Computed values

triclinic C<sub>13</sub>H<sub>16</sub>N<sub>2</sub>O<sub>6</sub>S (P1) by DFT-HSE06 → computed smallest direct band-gap energy E<sub>g</sub>,dir 3.54 eV, computed E<sub>g</sub>^SOC 3.52 eV
monoclinic AgBi<sub>2</sub>Se<sub>3</sub>Cl (P2<sub>1</sub>/m) by DFT-HSE06 → computed smallest direct band-gap energy E<sub>g</sub>,dir 1.65 eV, computed E<sub>g</sub>^SOC 0.82 eV, computed lowest direct bandgap including spin-orbit interaction 1.04 eV
monoclinic Ag<sub>2</sub>Hg<sub>7</sub>P<sub>8</sub>I<sub>6</sub> (C2/m) by r²SCAN+rVV10 → computed smallest direct band-gap energy E<sub>g</sub>,dir 1.00 eV, computed E<sub>g</sub>^SOC 0.94 eV
rhombohedral La<sub>2</sub>CSe (R-3m) by DFT-HSE06 → computed smallest direct band-gap energy E<sub>g</sub>,dir 0.37 eV, computed E<sub>g</sub>^SOC 0.28 eV, computed lowest direct bandgap including spin-orbit interaction 0.28 eV
triclinic ZnMo<sub>2</sub>O<sub>4</sub> (P1) by DFT-HSE06 → computed smallest direct band-gap energy E<sub>g</sub>,dir 2.47 eV
Ba2Ru3O10 (C2/m) by DFT-HSE06 → computed smallest direct band-gap energy E<sub>g</sub>,dir 0.40 eV
hexagonal Sr<sub>4</sub>OCl<sub>6</sub> (P6<sub>3</sub>mc) by DFT-HSE06 → computed smallest direct band-gap energy E<sub>g</sub>,dir 6.27 eV, computed E<sub>g</sub>^SOC 6.17 eV
Rb5SrNbP4 (Cc) by r²SCAN+rVV10 → computed smallest direct band-gap energy E<sub>g</sub>,dir 1.24 eV